Calculated properties

Task: estimate the DFT-r2SCAN result for Ca8N4Se in F-43m.
Answer: powder d 32.4 pm/V, largest d with pump and harmonic polarised alike 44.2 pm/V, refractive index 2.802 and Miller ratio 0.101 pm/V

Task: estimate the DFT-r2SCAN result for tetragonal Ca₁₁Si₄O₁₈S in I4/mmm.
Answer: powder d 0.00 pm/V and largest d with pump and harmonic polarised alike 0.00 pm/V

Q: What does DFT-r2SCAN give for CaZn2Si2O7·H2O in Aea2?
A: The powder d is 0.31 pm/V, the largest d with pump and harmonic polarised alike is 0.47 pm/V and the Miller ratio is 0.051 pm/V.

Q: What does DFT-r2SCAN give for stillwellite-type barium borophosphate?
A: The powder d is 0.01 pm/V, the largest d with pump and harmonic polarised alike is 0.01 pm/V and the Miller ratio is 0.001 pm/V.

Task: estimate the DFT-r2SCAN result for orthorhombic ordered Ga₀.₂Al₀.₈Sb in Imm2.
Answer: powder d 76.1 pm/V, largest d with pump and harmonic polarised alike 107 pm/V and Miller ratio 0.078 pm/V

Q: What does DFT-r2SCAN give for orthorhombic La₂CuAlS₅ in Cmc2₁?
A: The powder d is 6.28 pm/V, the largest d with pump and harmonic polarised alike is 8.61 pm/V and the Miller ratio is 0.026 pm/V.

Q: What does DFT-r2SCAN give for orthorhombic LaInOSe₂ in Aem2?
A: The powder d is 6.73 pm/V, the largest d with pump and harmonic polarised alike is 10.1 pm/V and the Miller ratio is 0.027 pm/V.

Task: estimate the DFT-r2SCAN result for orthorhombic Ba₅Sb₂O₁₀ in Cmc2₁.
Answer: powder d 0.95 pm/V, largest d with pump and harmonic polarised alike 1.51 pm/V and Miller ratio 0.045 pm/V

Q: What does DFT-r2SCAN give for tetragonal Y₃Si₆N₁₁ in P4bm?
A: The powder d is 3.36 pm/V, the largest d with pump and harmonic polarised alike is 3.82 pm/V and the Miller ratio is 0.060 pm/V.

Q: What does DFT-r2SCAN give for Ag2GeS3 in Cc?
A: The powder d is 50.8 pm/V, the largest d with pump and harmonic polarised alike is 89.4 pm/V and the Miller ratio is 0.192 pm/V.

Task: estimate the r2SCAN+rVV10 result for orthorhombic tin monoxide in Cmce.
Answer: powder d 0.00 pm/V and largest d with pump and harmonic polarised alike 0.00 pm/V

Q: What does DFT-r2SCAN give for trigonal InGaSnF₆ in P3m1?
A: The powder d is 1.14 pm/V, the largest d with pump and harmonic polarised alike is 1.74 pm/V and the Miller ratio is 0.113 pm/V.

Q: What does DFT-r2SCAN give for Ba2ScGaS5 in Cmc21?
A: The powder d is 5.69 pm/V, the largest d with pump and harmonic polarised alike is 8.54 pm/V and the Miller ratio is 0.068 pm/V.

Q: What does DFT-r2SCAN give for orthorhombic ordered MgSe₀.₇₅S₀.₂₅ in Pmn2₁?
A: The powder d is 1.12 pm/V, the largest d with pump and harmonic polarised alike is 1.29 pm/V and the Miller ratio is 0.036 pm/V.

Q: What does DFT-r2SCAN give for monoclinic copper aluminum ditelluride in Pm?
A: The powder d is 19.5 pm/V, the largest d with pump and harmonic polarised alike is 35.8 pm/V and the Miller ratio is 0.066 pm/V.

Task: estimate the DFT-r2SCAN result for LaYV2O8 in I-4m2.
Answer: powder d 0.49 pm/V, largest d with pump and harmonic polarised alike 0.67 pm/V and Miller ratio 0.019 pm/V